First-principles data

formula & symmetry & system & theory & work function Φ [eV] \\
\hline
HfZr2CN2 & Imm2 & (010) surface, 6.9 Å film & PBEsol & 2.64 \\